First-principles data

Formula & Case & Functional & Lattice constant a [Å] & Mean distance to the nearest neighbour [Å] & Height between the outermost atoms [Å] & Shortest distance from W to its first shell of neighbours [Å] & Longest distance from W to its first shell of neighbours [Å] \\
\hline
tungsten disulfide & isolated sheet & PBE & 3.187 & 2.420 & 3.143 & 2.420 & 2.420 \\